Ga3AlPSb3 (Amm2, No. 38) was studied in HISS, where its m_e* equals 0.08 m_0.
Within r2SCAN, BaO2 (barium peroxide) (C2/m, No. 12) is found to have a mass density of 5.648 g/cm3, a mean distance to the closest neighbouring atom of 1.883 angstrom, a unit-cell edge length a of 7.845 angstrom, a cell parameter along the b axis of 3.810 angstrom, a unit cell dimension c of 3.810 angstrom and a ∠(a, c) of the conventional cell of 119.1 deg. Experimentally, BaO2 (tetragonal, I4/mmm) has a density of 5.43 g/cm³.